Relaxed structures from a DFT study of interstitial Cl in Al2SbAs (P-4m2)

They can include metastable forms and reference structures, such as a clean host or a free molecule. Learned potentials proposed many of the starting structures, and made any amorphous part.

A periodic cell (Al24As12ClSb12, charge -1), relaxed in r2SCAN+rVV10 with forces of up to 0.10 eV/Å left:
49
Lattice="-4.1789 -8.3578 -5.9181 4.1789 -8.3578 5.9181 -8.3578 4.1789 5.9181" pbc="T T T"
Cl -4.167 -8.368 -2.962
As -6.357 -6.203 -2.963
Al -2.056 -12.566 -1.602
Al -6.215 -8.38 -1.614
Al -2.142 -8.346 -1.596
Al -6.316 -4.175 -1.576
Al -2.073 -4.128 -1.591
Sb -4.173 -12.494 -0.016
Sb -0.027 -8.346 0.009
Sb -8.397 -4.173 0.034
Sb -4.192 -4.221 -0.016
Sb -4.184 -8.351 0.167
Al -0.002 -14.669 1.597
Al -0.02 -10.455 1.57
Al -8.316 -6.304 1.591
Al -0.005 -6.24 1.567
Al -8.352 -2.056 1.605
Al -4.204 -2.137 1.577
Al 0.014 -2.036 1.592
Al -4.162 -10.457 1.664
Al -4.158 -6.242 1.678
As 2.057 -10.445 2.928
As -2.155 -2.187 2.939
As -2.064 -10.458 2.991
As -6.272 -10.447 2.96
As -10.356 -6.343 2.963
As -2.048 -6.272 2.983
As -6.257 -6.245 2.99
As -6.269 -2.093 2.957
As -10.39 -1.985 2.97
Al 2.061 -8.352 4.235
Al -6.257 -12.557 4.255
Al -6.266 -8.354 4.32
Al -2.052 -8.361 4.321
Al -6.292 -4.162 4.343
Al -2.104 -4.199 4.33
Al -6.265 -0.006 4.314
Sb -8.347 -8.379 5.929
Sb -4.155 -8.353 5.896
Sb 0.034 -8.369 5.926
Sb -4.189 -4.183 5.931
Sb -8.345 0.035 5.917
Sb -4.155 -0.011 5.89
Al -4.204 -6.276 7.509
Al -0.028 -6.237 7.477
Al -4.182 -2.081 7.508
As -2.099 -6.296 8.839
As -6.286 -2.08 8.847
Sb -4.188 -4.171 11.672

A periodic cell (Al24As12ClSb12, charge +1), relaxed in r2SCAN+rVV10 with forces of up to 0.11 eV/Å left:
49
Lattice="-4.1789 -8.3578 -5.9181 4.1789 -8.3578 5.9181 -8.3578 4.1789 5.9181" pbc="T T T"
As -6.242 -6.279 -2.968
Cl -2.936 -7.045 -2.037
Al -2.199 -12.572 -1.663
Al -2.05 -3.925 -1.667
Al -6.247 -8.387 -1.603
Al -6.255 -4.22 -1.578
Al -2.166 -9 -1.201
Sb -0.118 -12.361 -0.112
Sb -0.041 -16.672 0.045
Sb -8.345 -8.355 -0.007
Sb -8.362 -4.213 0.003
Sb -4.122 -4.247 -0.045
Sb -4.331 -8.583 0.222
Al -0.094 -14.452 1.408
Al -8.111 -2.114 1.513
Al -0.027 -10.384 1.631
Al -8.328 -6.289 1.607
Al -4.145 -6.332 1.58
Al -0.07 -6.235 1.58
Al -4.122 -2.161 1.577
Al -0.052 -2.079 1.575
Al -4.271 -10.631 1.774
As -10.296 -1.384 2.352
As 2.081 -10.247 2.945
As -10.481 -6.382 2.874
As -6.238 -6.282 2.945
As 2.037 -6.256 2.913
As -2.113 -10.474 3.016
As -2.108 -6.289 2.986
As -6.17 -2.113 2.992
As -2.075 -2.125 2.976
As -6.362 -10.494 3.067
Al -6.316 -8.352 4.323
Al -2.108 -8.375 4.346
Al -6.258 -4.218 4.315
Al -2.102 -4.199 4.342
Al -6.257 -0.004 4.332
Al -6.325 -12.572 4.383
Al 2.042 -8.242 4.351
Sb -4.231 -8.301 5.949
Sb -8.34 -4.151 5.921
Sb -4.186 -4.159 5.922
Sb -8.373 0.018 5.884
Sb -0.032 -8.396 5.957
Sb -0.03 -4.245 5.952
Al -4.174 -6.205 7.543
Al -4.202 -2.08 7.516
Al -0.01 -6.316 7.551
As -2.097 -6.273 8.912

A periodic cell (Al24As12ClSb12, atomic moments summing to 0.5 μB), relaxed in r2SCAN+rVV10 with forces of up to 0.11 eV/Å left:
49
Lattice="-4.1789 -8.3578 -5.9181 4.1789 -8.3578 5.9181 -8.3578 4.1789 5.9181" pbc="T T T"
Sb -4.215 -8.309 -5.84
As -2.143 -10.568 -3.029
As -6.256 -6.286 -2.941
Cl -2.947 -7.118 -2.084
Al -2.195 -12.568 -1.654
Al -2.076 -3.972 -1.691
Al -6.243 -8.386 -1.564
Al -6.259 -4.221 -1.551
Al -2.238 -8.982 -1.195
Sb -0.116 -12.423 -0.105
Sb -8.36 -8.351 0.01
Sb -0.014 -8.367 -0.001
Sb -4.121 -4.254 -0.024
Sb -8.367 -4.19 0.035
Sb -4.355 -8.62 0.291
Al -0.032 -14.478 1.52
Al -0.041 -6.239 1.537
Al -8.172 -2.029 1.497
Al 0.001 -10.428 1.619
Al -8.344 -6.278 1.623
Al -4.148 -6.344 1.59
Al -4.136 -2.16 1.584
Al -0.064 -2.095 1.574
Al -4.278 -10.657 1.822
As -10.304 -1.091 2.16
As -2.067 -6.26 2.943
As 2.039 -6.248 2.914
As -2.085 -10.495 3.009
As 2.088 -10.239 2.969
As -6.247 -6.286 2.955
As -6.201 -2.112 2.973
As -2.084 -2.12 2.992
As -6.372 -10.525 3.099
Al -6.293 -8.363 4.344
Al -2.038 -8.349 4.269
Al -6.284 -4.21 4.312
Al -2.1 -4.202 4.348
Al -6.261 -0.012 4.322
Al -6.328 -12.6 4.414
Al 2.075 -8.228 4.356
Sb -4.118 -8.273 5.841
Sb -0.009 -8.398 5.947
Sb -4.2 -4.158 5.918
Sb -8.384 0.017 5.858
Sb -0.03 -4.25 5.966
Al -4.19 -6.233 7.52
Al -4.195 -2.084 7.527
Al -0.01 -6.328 7.56
As -2.106 -6.28 8.905

A periodic cell (Al24As12ClSb12, charge +1), relaxed in r2SCAN+rVV10 with forces of up to 0.42 eV/Å left:
49
Lattice="-4.1789 -8.3578 -5.9181 4.1789 -8.3578 5.9181 -8.3578 4.1789 5.9181" pbc="T T T"
As -6.186 -6.194 -2.855
As -2.104 -6.181 -2.943
Al -1.986 -3.954 -1.756
Al -2.087 -12.494 -1.621
Al -2.113 -8.325 -1.61
Al -6.244 -8.303 -1.516
Sb -4.114 -3.221 -0.316
Cl -3.943 -5.75 -0.113
Sb 0.007 -16.667 0.016
Sb -0.016 -12.511 -0.007
Sb -4.169 -8.724 0.019
Sb -8.374 -8.334 0.014
Sb -8.314 -4.142 0.028
Sb -0.076 -4.139 0.036
Al 0.002 -10.397 1.536
Al 0.01 -14.577 1.6
Al -8.365 -6.252 1.588
Al -0.035 -6.261 1.578
Al -8.381 -2.046 1.603
Al -0.002 -2.033 1.593
Al -4.237 -10.691 1.657
Al -4.201 -6.798 1.854
Al -4.16 -1.955 1.908
As -2.121 -10.361 2.863
As -10.449 -6.224 2.943
As 2.064 -6.211 2.931
As -6.299 -10.466 2.997
As -6.293 -6.27 2.981
As -2.084 -6.283 3.003
As -6.326 -2.039 3.033
As -2.015 -2.034 3.052
Al -2.107 -12.352 4.279
Al -6.276 -8.368 4.345
Al -2.071 -8.36 4.341
Al 2.145 -8.292 4.274
Al -6.256 -4.16 4.328
Al -2.082 -4.175 4.33
Al -6.25 -12.536 4.36
Al -6.319 0.046 4.384
Sb 0.058 -8.382 5.912
Sb -4.163 -8.334 5.916
Sb 0.018 -4.348 5.912
Sb -8.372 -4.137 5.875
Sb -4.157 -4.112 5.888
Al -4.088 -6.2 7.435
Al -4.19 -2.064 7.521
Al 0.062 -6.32 7.621
As -6.185 -6.111 8.712
As -2.067 -6.259 8.902

A periodic cell (Al24As12ClSb12, charge +1), relaxed in r2SCAN+rVV10:
49
Lattice="-4.1789 -8.3578 -5.9181 4.1789 -8.3578 5.9181 -8.3578 4.1789 5.9181" pbc="T T T"
As -6.154 -6.965 -3.524
As -2.086 -6.208 -2.811
Cl -7.021 -5.529 -1.906
Al -2.09 -12.533 -1.596
Al -6.22 -8.619 -1.643
Al -2.06 -8.373 -1.566
Al -2.106 -4.092 -1.534
Al -6.353 -3.511 -1.165
Sb -0.014 -12.517 0.022
Sb -4.177 -8.373 -0.019
Sb -8.296 -8.298 -0.023
Sb -4.174 -4.153 0.068
Sb -8.537 -3.964 0.246
Al 0.228 -14.631 1.516
Al -4.25 -10.46 1.581
Al 0.022 -10.434 1.618
Al -4.223 -6.289 1.587
Al 0.002 -6.267 1.591
Al -8.319 -6.217 1.609
Al -4.152 -2.09 1.646
Al 0.047 -2.129 1.608
Al -8.372 -1.9 1.783
As -2.137 -10.342 2.886
As -2.111 -6.272 2.913
As -2.045 -2.274 2.942
As -6.293 -10.414 2.983
As -10.412 -6.266 2.971
As -6.258 -6.247 2.989
As -6.224 -2.055 3.014
Al -6.242 -12.515 4.301
Al -2.174 -8.316 4.253
Al 2.077 -8.332 4.296
Al -2.09 -4.282 4.344
Al -6.241 -4.159 4.345
Al -6.232 0.031 4.345
Al -6.276 -8.328 4.353
Sb -0.075 -8.494 5.785
Sb -4.187 -8.299 5.95
Sb -8.329 -4.182 5.934
Sb 0.015 -4.207 5.928
Sb -4.161 -4.137 5.944
Sb -8.33 -0.004 5.918
Sb -8.359 4.123 5.898
Al -0.082 -6.414 7.314
Al -4.16 -6.216 7.533
Al -4.182 -2.029 7.506
As -2.039 -6.263 8.866
As -6.25 -6.246 8.887
As -6.268 -2.064 8.874

A periodic cell (Al24As12ClSb12, atomic moments summing to 0.5 μB), relaxed in r2SCAN+rVV10 with forces of up to 0.13 eV/Å left:
49
Lattice="-4.1789 -8.3578 -5.9181 4.1789 -8.3578 5.9181 -8.3578 4.1789 5.9181" pbc="T T T"
As -6.165 -6.136 -2.894
Al -2.099 -12.478 -1.596
Al -2.072 -8.365 -1.591
Al -6.259 -8.268 -1.623
Al -2.016 -4.154 -1.571
Al -6.053 -4.147 -1.41
Sb -0.009 -12.495 0.036
Sb -8.363 -8.324 -0.034
Sb -4.193 -8.319 -0.028
Sb 0.009 -8.332 0.011
Sb -12.478 -4.131 0.029
Sb -8.315 -4.134 -0.021
Sb -3.998 -4.241 0.182
Al -4.904 -10.473 1.229
Al 0.06 -14.585 1.626
Al 0.294 -10.407 1.59
Al -8.384 -6.232 1.553
Al -0.08 -6.242 1.599
Al -8.34 -2.061 1.585
Al -4.133 -2.058 1.634
Al -0.002 -2.053 1.597
Al -4.198 -6.347 1.685
Cl -3.534 -10.855 2.865
As -6.669 -10.402 2.922
As -10.444 -6.242 2.945
As -6.324 -6.245 2.949
As -6.254 -2.045 2.944
As -2.124 -6.318 2.985
As 1.945 -6.245 3.002
As -10.398 -2.07 2.994
As -2.061 -2.037 2.988
As -0.994 -10.349 3.632
Al -2.156 -4.189 4.233
Al -6.259 -12.467 4.29
Al -6.328 -8.335 4.283
Al 2.146 -8.344 4.345
Al -6.296 -4.145 4.285
Al -6.244 0.059 4.283
Al -1.907 -8.248 4.496
Sb -4.164 -8.371 5.845
Sb -0.089 -4.228 5.787
Sb -4.212 -4.163 5.874
Sb -8.294 0.03 5.936
Sb 0.165 -8.246 6.091
Al -4.025 -6.264 7.441
Al -4.469 -2.065 7.444
Al 0.127 -6.122 7.6
As -6.017 -6.252 8.889
As -2 -6.203 8.859

A periodic cell (Al24As12ClSb12, atomic moments summing to 0.5 μB), relaxed in r2SCAN+rVV10 with forces of up to 0.21 eV/Å left:
49
Lattice="-4.1789 -8.3578 -5.9181 4.1789 -8.3578 5.9181 -8.3578 4.1789 5.9181" pbc="T T T"
As -2.069 -6.268 -2.882
As -6.252 -6.237 -2.935
Al -1.971 -12.576 -1.628
Al -6.274 -8.333 -1.593
Al -6.255 -4.157 -1.558
Al -2.05 -4.155 -1.556
Al -2.091 -8.366 -1.529
Sb 0.008 -8.312 0.049
Sb -8.345 -4.229 0.026
Sb -4.149 -4.153 0.015
Sb -4.208 -8.323 0.058
Sb -0.107 -12.377 0.274
Al -3.994 -10.482 1.53
Al -8.327 -6.329 1.615
Al -4.146 -6.211 1.643
Al 0.021 -6.228 1.626
Al -8.415 -2.125 1.591
Al -4.156 -2.058 1.596
Al 0.043 -2.034 1.614
Al 0.046 -14.58 1.666
Al -0.011 -10.301 1.786
As -6.094 -11.236 2.465
As -6.246 -5.928 2.943
As -6.293 -1.988 2.888
As -10.411 -6.262 2.995
As -2.059 -6.225 2.983
As -2.063 -2.051 2.963
As -2.087 -10.367 3.088
Cl -7.493 -8.816 3.115
Al 2.128 -8.325 4.349
Al -2.067 -4.135 4.324
Al -6.307 -3.955 4.308
Al -6.284 -0.002 4.298
Al -6.229 -12.71 4.355
Al -2.109 -8.268 4.381
Al -6.397 -7.648 4.685
Sb -4.218 -4.251 5.817
Sb 0.086 -4.214 5.843
Sb -8.312 -12.459 5.942
Sb -4.232 -8.383 5.92
Sb 0.022 -8.334 5.925
Sb -4.198 -0.039 5.865
Sb -8.324 0.044 5.957
Al -4.132 -2.205 7.42
Al -4.187 -6.274 7.504
Al 0.024 -6.248 7.515
As -2.09 -6.35 8.842
As -6.216 -2.126 8.84
As -6.22 -6.239 8.937

A periodic cell (Al24As12ClSb12, charge +1), relaxed in r2SCAN+rVV10 with forces of up to 0.12 eV/Å left:
49
Lattice="-4.1789 -8.3578 -5.9181 4.1789 -8.3578 5.9181 -8.3578 4.1789 5.9181" pbc="T T T"
As -6.226 -6.19 -2.887
As -2.117 -6.174 -2.908
Al -2.014 -3.955 -1.711
Al -2.068 -12.492 -1.615
Al -2.095 -8.322 -1.596
Al -6.239 -8.292 -1.53
Sb -4.165 -3.209 -0.319
Cl -4.165 -5.752 -0.131
Sb 0.01 -16.671 0.023
Sb -0.004 -12.515 0.007
Sb -4.16 -8.727 0.005
Sb -8.354 -8.329 0.02
Sb -8.313 -4.14 0.047
Sb -0.065 -4.131 0.041
Al 0.009 -10.396 1.539
Al 0.001 -14.581 1.613
Al -4.254 -10.695 1.634
Al -8.33 -6.256 1.603
Al -0.002 -6.259 1.573
Al -8.386 -2.044 1.632
Al 0.016 -2.035 1.602
Al -4.165 -6.777 1.823
Al -4.172 -1.969 1.907
As -2.138 -10.346 2.834
As -6.288 -10.469 3.008
As -6.259 -6.285 2.999
As -2.067 -6.261 2.971
As -10.425 -6.221 2.95
As -2.017 -2.022 3.037
As -6.325 -2.045 3.054
Al -2.147 -12.335 4.253
Al -2.092 -8.349 4.313
Al 2.159 -8.293 4.268
Al -6.232 -4.176 4.338
Al -2.08 -4.157 4.31
Al -6.242 -12.542 4.372
Al -6.264 -8.37 4.362
Al -6.308 0.044 4.399
Sb 0.048 -8.407 5.873
Sb -4.153 -8.342 5.928
Sb 0.015 -4.351 5.888
Sb -8.348 -4.138 5.879
Sb -4.135 -4.123 5.898
Al -4.08 -6.212 7.447
Al -4.167 -2.064 7.521
Al 0.043 -6.331 7.588
As -6.182 -6.123 8.726
As -6.268 -2.029 8.849
As -2.061 -6.265 8.91

A periodic cell (Al24As12ClSb12, atomic moments summing to 0.5 μB), relaxed in r2SCAN+rVV10 with forces of up to 0.13 eV/Å left:
49
Lattice="-4.1789 -8.3578 -5.9181 4.1789 -8.3578 5.9181 -8.3578 4.1789 5.9181" pbc="T T T"
As -2.134 -10.416 -2.987
As -2.123 -6.249 -2.958
As -6.174 -6.194 -2.85
Al -2.147 -12.517 -1.602
Al -2.085 -8.346 -1.621
Al -2.093 -4.158 -1.615
Al -6.262 -8.227 -1.517
Al -6.223 -4.141 -1.535
Sb -4.152 -8.444 -0.005
Sb -8.349 -4.167 0.002
Sb -0.03 -4.128 -0.005
Sb -4.13 -4.208 0.055
Sb -4.051 -12.726 0.239
Al -4.338 -2.065 1.532
Al -0.028 -1.94 1.482
Al -0.005 -14.587 1.569
Al -4.178 -10.506 1.605
Al 0.007 -10.423 1.567
Al -8.399 -6.255 1.599
Al -4.224 -6.343 1.584
Al -0.039 -6.243 1.584
Al -8.414 -2.088 1.602
As -2.263 -1.168 2.374
As -2.07 -10.529 2.94
As -6.257 -10.423 2.929
As -2.143 -6.553 2.921
As -6.296 -6.281 2.944
As 2.063 -6.244 2.93
As 2.083 -10.43 2.95
As -6.336 -2.086 2.969
Cl -1.023 -3.49 3.262
Al -6.205 -12.513 4.252
Al -2.146 -8.523 4.302
Al -6.283 -8.356 4.316
Al 2.082 -8.328 4.299
Al -6.272 -4.195 4.291
Al -6.306 0 4.33
Al -1.972 -4.88 4.69
Sb -8.291 -12.422 5.791
Sb -4.205 -8.368 5.925
Sb -8.377 -8.321 5.888
Sb -0.052 -8.334 5.856
Sb -8.352 -4.15 5.898
Sb -4.173 -4.169 5.894
Sb -4.208 0.017 5.923
Al -4.186 -6.263 7.509
Al -4.176 -2.073 7.507
Al 0.105 -6.431 7.688
As -2.083 -6.288 8.881

A periodic cell (Al24As12ClSb12, atomic moments summing to 0.5 μB), relaxed in r2SCAN+rVV10 with forces of up to 0.24 eV/Å left:
49
Lattice="-4.1789 -8.3578 -5.9181 4.1789 -8.3578 5.9181 -8.3578 4.1789 5.9181" pbc="T T T"
As -6.491 -6.288 -2.946
As -3.128 -6.474 -2.266
Al -2.041 -12.628 -1.578
Al -6.282 -8.346 -1.557
Al -6.295 -4.204 -1.598
Al -2.185 -8.567 -1.482
Al -2.231 -4.238 -1.522
Sb -4.152 -12.546 0.006
Sb -8.384 -8.339 0.026
Sb -8.374 -4.173 0.014
Sb -0.034 -4.187 -0.034
Sb -0.027 -0.049 0.03
Sb -4.256 -8.428 0.136
Sb -4.27 -4.102 0.11
Al -7.61 -1.981 1.2
Al 0.054 -6.259 1.54
Al -0.268 -14.696 1.616
Al -0.009 -10.466 1.553
Al -8.298 -6.26 1.627
Al -4.153 -6.257 1.611
Al 0.082 -2.143 1.605
Al -3.957 -2.026 1.635
Al -4.217 -10.52 1.676
Cl -9.148 -1.365 2.65
As -2.078 -10.472 2.942
As -2.008 -6.209 2.883
As -6.309 -10.497 2.987
As 2.036 -10.531 2.958
As -10.387 -6.367 2.975
As -6.229 -6.303 2.993
As -5.95 -2.07 2.997
As -1.938 -2.078 3.012
Al -1.962 -8.306 4.164
Al -6.243 -8.42 4.328
Al 2.105 -8.425 4.293
Al -6.229 -4.19 4.292
Al -2.055 -4.181 4.328
Al -6.282 0.011 4.323
Al -6.316 -12.544 4.357
Sb -4.02 -8.24 5.707
Sb 0.028 -8.351 5.894
Sb -8.35 -4.181 5.868
Sb -4.167 -4.193 5.924
Sb -8.309 -8.432 5.96
Al -4.237 -6.305 7.505
Al -0.151 -6.273 7.494
Al -4.184 -2.096 7.499
As -2.183 -6.267 8.891
As -6.25 -2.151 8.868

A periodic cell (Al48As24ClSb24, charge -1), relaxed in r2SCAN+rVV10:
97
Lattice="0 8.3578 11.8363 8.3578 -12.5367 0 8.3578 12.5367 0" pbc="T T T"
Sb 8.356 -8.362 0.004
Sb 4.144 -0.01 0.027
Sb 12.567 -0.009 0.026
Sb 8.357 8.367 0.012
Al 8.357 -10.498 1.584
Al 8.357 -6.263 1.588
Al 4.213 -2.122 1.609
Al 8.358 -2.087 1.596
Al 12.502 -2.121 1.607
Al 4.208 2.117 1.591
Al 8.356 2.082 1.589
Al 12.505 2.117 1.591
Al 4.175 6.265 1.593
Al 8.357 6.264 1.586
Al 12.538 6.265 1.593
Al 8.358 10.502 1.592
As 6.269 -6.237 2.959
As 10.444 -6.235 2.959
As 6.29 -2.083 2.968
As 10.425 -2.082 2.968
As 6.286 2.079 2.955
As 10.426 2.079 2.955
As 2.168 2.182 2.958
As 14.544 2.178 2.958
As 6.267 6.235 2.954
As 10.446 6.236 2.954
As 6.186 10.353 2.966
As 10.528 10.352 2.966
Cl 8.36 12.533 2.956
Al 6.266 -4.164 4.332
Al 10.447 -4.163 4.333
Al 6.262 0.001 4.33
Al 10.451 0.001 4.331
Al 2.115 4.223 4.322
Al 6.27 4.158 4.32
Al 10.441 4.158 4.318
Al 14.597 4.22 4.322
Al 6.24 8.31 4.328
Al 10.473 8.309 4.328
Al 6.332 12.537 4.325
Al 10.38 12.539 4.324
Sb 8.357 -4.179 5.926
Sb 4.158 0.012 5.899
Sb 8.357 -0.002 5.913
Sb 12.556 0.011 5.9
Sb 0 4.164 5.899
Sb 4.193 4.179 5.924
Sb 8.357 4.181 5.92
Sb 12.519 4.182 5.923
Sb 4.171 8.34 5.942
Sb 12.544 8.34 5.941
Sb 8.357 8.375 5.908
Sb 8.357 12.533 6.104
Al 8.357 -6.287 7.502
Al 8.356 -2.085 7.515
Al 4.18 2.086 7.511
Al 8.357 2.085 7.507
Al 12.535 2.087 7.509
Al 4.192 6.25 7.525
Al 8.356 6.286 7.506
Al 12.521 6.251 7.525
Al 4.191 10.464 7.494
Al 12.522 10.465 7.493
Al 8.357 10.412 7.592
Al 8.356 14.661 7.579
As 6.247 -2.069 8.849
As 10.465 -2.069 8.85
As 6.271 2.088 8.868
As 10.443 2.087 8.868
As 2.099 6.243 8.858
As 14.613 6.243 8.857
As 6.276 6.273 8.888
As 10.435 6.271 8.887
As 6.246 10.423 8.908
As 10.467 10.423 8.908
As 6.249 14.649 8.897
As 10.463 14.649 8.896
Al 6.274 0.004 10.238
Al 10.438 0.004 10.239
Al 6.273 4.171 10.23
Al 10.441 4.17 10.23
Al 2.116 8.357 10.166
Al 14.595 8.358 10.165
Al 6.271 12.542 10.229
Al 10.441 12.542 10.229
Al 2.093 4.185 10.264
Al 14.619 4.185 10.264
Al 6.236 8.346 10.277
Al 10.474 8.344 10.276
Sb 8.356 -4.18 11.651
Sb 4.197 4.17 11.831
Sb 8.357 4.185 11.829
Sb 12.517 4.171 11.831
Sb 8.356 8.353 11.832
Sb 4.185 12.547 11.814
Sb 8.356 12.53 11.829
Sb 12.528 12.546 11.814

A periodic cell (Al48As24ClSb24, charge +1), relaxed in r2SCAN+rVV10:
97
Lattice="0 8.3578 11.8363 8.3578 -12.5367 0 8.3578 12.5367 0" pbc="T T T"
Sb 8.363 -8.391 0.009
Sb 4.183 -4.255 0.013
Sb 8.408 -4.189 0.025
Sb 8.355 4.148 0.009
Sb 8.317 8.348 0.022
Sb 4.179 3.779 0.064
Al 8.368 -10.482 1.607
Al 8.375 -6.307 1.59
Al 4.189 -2.197 1.632
Al 8.36 -2.089 1.601
Al 8.359 2.058 1.607
Al 12.544 2.062 1.619
Al 8.339 6.23 1.595
Al 12.54 6.203 1.604
Al 8.373 10.446 1.6
Al 4.19 1.791 1.705
Al 12.553 -1.925 1.832
Al 4.191 5.74 1.862
As 10.437 6.245 2.949
As 6.284 -6.291 2.953
As 10.436 -6.316 3.005
As 6.287 -2.106 2.977
As 10.423 -2.065 3.019
As 2.082 2.023 2.995
As 6.294 2.021 3.004
As 10.452 2.062 2.965
As 14.634 2.061 2.968
As 6.298 6.2 3.039
As 10.446 10.43 2.973
As 6.317 10.464 3.03
Al 6.288 -4.2 4.309
Al 10.495 -4.187 4.322
Al 10.451 4.163 4.318
Al 14.633 4.163 4.321
Al 6.241 8.339 4.338
Al 10.441 8.335 4.307
Al 6.298 -0.042 4.379
Al 10.444 0.02 4.388
Al 14.645 0.017 4.39
Al 2.087 4.109 4.363
Al 6.297 4.097 4.388
Al 10.438 12.495 4.372
Sb 8.397 -4.153 5.864
Sb 4.188 -0.002 5.937
Sb 8.392 4.134 5.948
Sb 4.185 4.154 5.943
Sb 12.541 4.172 5.91
Sb 4.184 8.344 5.95
Sb 8.343 8.378 5.876
Sb 12.543 8.386 5.874
Sb 8.353 16.679 5.931
Sb 8.374 0.004 5.984
Sb 12.543 0.003 5.959
Sb 8.363 12.536 5.979
Al 8.454 -6.239 7.419
Al 8.289 6.29 7.433
Al 12.545 6.301 7.442
Al 8.386 -2.109 7.521
Al 4.189 2.076 7.546
Al 12.549 2.108 7.54
Al 4.188 6.244 7.536
Al 4.188 10.44 7.536
Al 8.347 10.427 7.526
Al 12.543 10.443 7.51
Al 8.401 2.084 7.59
Al 8.349 14.624 7.572
As 10.387 6.37 8.723
As 14.714 6.386 8.704
As 6.282 -2.074 8.859
As 10.459 -2.101 8.894
As 6.285 2.088 8.907
As 2.099 6.248 8.886
As 6.274 6.247 8.887
As 6.271 10.434 8.897
As 10.448 10.461 8.863
As 10.452 14.624 8.907
As 6.251 14.664 8.938
As 10.501 2.122 8.963
Al 10.37 4.353 10.124
Al 14.732 4.37 10.094
Al 6.278 -0.008 10.247
Al 2.099 8.337 10.246
Al 6.274 8.335 10.248
Al 10.411 8.376 10.192
Al 14.674 8.38 10.188
Al 10.443 12.528 10.249
Al 10.475 -0.028 10.292
Al 2.078 4.167 10.272
Al 6.29 4.167 10.273
Al 6.247 12.513 10.286
Sb 12.555 5.107 11.46
Cl 12.697 2.628 11.772
Sb 4.187 8.181 11.83
Sb 8.369 8.343 11.834
Sb 12.541 8.352 11.758
Sb 12.54 12.478 11.833
Sb 8.362 20.877 11.831

A periodic cell (Al48As24ClSb24, atomic moments summing to 0.5 μB), relaxed in r2SCAN+rVV10:
97
Lattice="0 8.3578 11.8363 8.3578 -12.5367 0 8.3578 12.5367 0" pbc="T T T"
Sb 4.21 -4.155 0.02
Sb 8.384 -4.155 0.002
Sb 12.579 -4.186 0.039
Sb 8.343 0.014 0.019
Sb 12.553 -0.003 0.021
Sb 4.179 4.201 0.001
Sb 8.387 4.197 0.004
Sb 8.398 8.369 0.002
Al 3.471 2.017 1.228
Al 8.122 -10.434 1.526
Al 8.366 -6.252 1.585
Al 4.21 -2.058 1.626
Al 8.391 -2.076 1.614
Al 12.569 -2.086 1.623
Al 8.594 2.111 1.581
Al 12.592 2.098 1.585
Al 4.197 6.263 1.638
Al 8.4 6.285 1.603
Al 12.562 6.28 1.598
Al 8.383 10.461 1.596
Cl 4.802 1.553 2.867
As 1.722 2.108 2.925
As 10.447 -6.251 2.959
As 6.29 -6.25 2.965
As 10.476 -2.078 2.98
As 6.314 -2.042 2.986
As 10.604 2.097 2.99
As 14.559 2.094 3.006
As 6.312 6.298 2.966
As 10.48 6.278 2.974
As 6.305 10.462 2.976
As 10.467 10.468 2.968
As 7.303 2.171 3.607
Al 6.294 -4.151 4.325
Al 10.463 -4.17 4.338
Al 2.111 0.037 4.304
Al 2.074 4.179 4.275
Al 10.495 4.192 4.348
Al 14.643 4.198 4.328
Al 6.304 8.378 4.339
Al 10.472 8.373 4.334
Al 10.513 0.004 4.356
Al 6.425 4.302 4.432
Al 6.31 12.536 4.353
Al 6.458 -0.031 4.47
Sb 4.209 4.144 5.838
Sb 8.376 -4.178 5.931
Sb 4.232 0.006 5.91
Sb 0.016 4.158 5.908
Sb 12.579 4.188 5.946
Sb 4.204 8.351 5.918
Sb 8.389 8.367 5.94
Sb 12.563 8.368 5.924
Sb 8.409 12.536 5.939
Sb 12.593 -0.007 5.956
Sb 8.479 4.273 6.047
Sb 8.511 -0.07 6.072
Al 8.338 -6.297 7.48
Al 4.207 2.098 7.493
Al 8.399 2.11 7.537
Al 12.571 2.094 7.538
Al 4.2 6.23 7.468
Al 12.552 6.28 7.528
Al 4.196 10.431 7.531
Al 8.393 10.454 7.529
Al 12.556 10.462 7.518
Al 8.38 14.625 7.53
Al 8.421 -2.152 7.609
Al 8.426 6.339 7.619
As 2.078 6.202 8.794
As 6.281 -2.094 8.89
As 10.5 -2.123 8.939
As 6.285 2.122 8.862
As 10.478 2.118 8.898
As 6.276 6.283 8.883
As 14.635 6.251 8.878
As 6.293 10.449 8.875
As 10.475 10.458 8.896
As 6.297 14.614 8.91
As 10.483 14.64 8.87
As 10.509 6.309 8.95
Al 6.27 0.029 10.207
Al 10.458 0.025 10.234
Al 2.126 4.18 10.241
Al 6.289 4.197 10.247
Al 2.036 8.255 10.155
Al 14.611 8.338 10.229
Al 6.263 8.381 10.237
Al 10.471 12.559 10.235
Al 10.493 4.194 10.276
Al 14.653 4.174 10.261
Al 10.458 8.39 10.287
Al 6.288 12.507 10.258
Sb 4.096 8.249 11.702
Sb 8.345 0.028 11.806
Sb 16.697 8.348 11.807
Sb 12.561 12.552 11.831
